According to r²SCAN+rVV10, a proton bound to O at the 180° domain wall on (010) in polar orthorhombic (Pca21) HfO2 (with the tetragonal pattern reversed and the polar layers in register, which is locally Pbca, charge +1, defect at (0.25, 0.25, 0.25) of the non-polar parent's cell, 4-fold O site, one defect per 53 Å² of wall) (remark: not checked against measurements; the proton changes its anion as the wall passes; uncorrected for its images' field, which can attract the wall) has a magnitude of ΔE between the domains on either side of the wall of 0.000 eV.
At the LC-ωPBE-D3(BJ)/SMD//B3LYP-D4 level, the aqueous cleavage of the Ge-Ge bond of GeH(GeH3)(SiH3)-GeH3 (a cluster model of SiGe) by water (3 further explicit waters, in pure water, an alternative to the lowest path found, direct path with no adduct) (remark: this method missed its lab check; rough, as a constrained structure stands in for a saddle; ωB97M-V's barriers for Ge and SiGe are far above those from measured etch rates) shows a Gibbs free energy of activation ΔG‡ at 25 °C for the greatest climb from the reactants or any previously reached minimum of 190.1 kJ mol⁻¹.
According to LDA, wurtzite AlN doped with 8.33% B on the cation sites ((0001) growth plane, -3% biaxial strain, one quasi-random Al44B4N48 simulation cell, free of domain walls) (remark: not checked against measurements) has a piezoelectric stress coefficient e33 of 0.95 C/m2, a piezoelectric stress coefficient e31 of -0.81 C/m2, a piezoelectric stress coefficient e15 of -0.56 C/m2 and a piezoelectric modulus e31,f of a laterally clamped film of -1.06 C/m2.
At the LDA level, Ruddlesden-Popper Sr2TiO4 with 2 Ba for Sr in 4 formula units (lowest arrangement found, stress-free, space group Pmma, the ideal Ruddlesden-Popper cell's axes a ≤ b, single domain at 0 K and fixed strain) (remark: the same calculation in r2SCAN+rVV10 missed its lab check) shows a b-axis large-signal dielectric constant κ for a ±1 MV/cm field swing of 85.1, a ΔPb from 0 to 1 MV/cm (E ∥ b) of 7.45 μC cm⁻² and an energy storage density at 1 MV/cm along b of 3.52 J/cm³.
At the r²SCAN + transition-state theory with r²SCAN vibrations level, Mo3Si (space group Pm-3n) (stoichiometric crystal) (remark: this method missed its lab check on diffusion in compounds; a lower path may exist) shows an activation energy for net-transport (not tracer) diffusion of Mo at 300 °C of 3.44 eV, a log₁₀(D / cm² s⁻¹) for net Mo transport at 100 °C (non-tracer) of -48.2, a log₁₀(D / cm² s⁻¹) for net Mo transport at 300 °C (non-tracer) of -32.0, a log₁₀(D / cm² s⁻¹) for net Mo transport at 400 °C (non-tracer) of -27.5, a frequency factor D0 for net Mo transport (not the tracer value) of 0.02 cm²/s and a diffusion activation volume of Mo, net mass transport rather than tracer of 0.61 atomic volumes.
At the rev-vdW-DF2 on r²SCAN+rVV10 geometries level, one Kr atom in hydrogenated amorphous silicon nitride (SiN:H) with 20% H (modelled as Si44N62H26) (at one cell's lowest site, centred 2.19 Å from the nearest atom of the undisturbed glass, closest contact Kr to H 2.49 Å) (remark: not checked against measurements; the glass is a bond-switching model) shows a solution energy (relative to the free gas, negative if bound) of 0.53 eV.
At the ωB97M-V//ωB97X-D3(BJ) level, YI⁺ → I⁺ + Y (gas phase) (remark: not checked against measurements; includes a large, rough spin-orbit shift; an atom's spin-orbit lowering may be too small) shows a dissociation energy at 0 K of 7.40 eV.
At the ωB97M-V/SMD//B3LYP-D4 with no outer waters level, the reaction [TaOF3(OH)(H2O)]⁻ + HF ⇌ [TaF4(OH)2]⁻ + H2O in aqueous solution (remark: not checked against measurements, and ωB97M-V/SMD's mean absolute error on binding constants is 8.1 log units) shows a decadic logarithm of Keq at 25 °C of 10.4 and a standard reaction Gibbs energy at 25 °C of -59.3 kJ mol⁻¹.
At the r²SCAN level, a Zn atom (neighbours O at 1.92, 1.95 and 1.99 Å; H at 1.61 Å; nearest metal Zn at 2.50 Å; 1.61 Å from the defect) at an O vacancy holding one H (charge +1; as H on metal; the missing O was bonded to 1 In and 3 Zn; nearest metals Zn at 1.7 Å, In at 2.1 Å, Zn at 2.2 Å, Zn at 2.5 Å and Zn at 3.1 Å) in amorphous oxide of In and Zn in the atomic ratio 1:3 (remark: not checked against measurements; a learned potential made the glass; without the cell's charged background, about 0.2 eV higher per unit of positive charge; with the core hole its sign may differ) shows a Zn 1s binding energy shift without final-state effects, relative to the Zn average in the defect-free film of 0.72 eV and a Zn 1s BE shift (initial state only, same atom, defective minus pristine) of 0.44 eV.
At the PBEsol level, the Al adatom on Al-terminated Cmmm Al2Ti(110) (unreconstructed, most stable termination, a < b) (remark: not checked against measurements; this ideal face wouldn't be stable in equilibrium) shows an effective formation energy at 300 °C relative to the stoichiometric bulk crystal of 0.12 eV.
At the rev-vdW-DF2 level, Ga_Mo point defect in suspended monolayer 2H-MoS2 (remark: such values missed their lab check) shows a (-1/-2) defect level above the top of the valence band of 1.87 eV, a (-1/-2) defect level below the bottom of the conduction band of -0.15 eV and a vacuum-referenced (-1/-2) charge transition level of -4.29 eV.
According to r²SCAN-D4/SMD//B3LYP-D4, the aqueous oxidation of the Si-Si bond of Si(OH)3-SiH3 (a cluster model of silicon) by H2O2 (3 further explicit waters, etchant at 1 mol/L, multistep oxidation) (remark: this method missed its lab check; the change with temperature is unreliable) has a log10 of the pseudo-first-order Eyring rate constant per bond in s⁻¹ at 80 °C and 1 mol/L etchant of 2.6.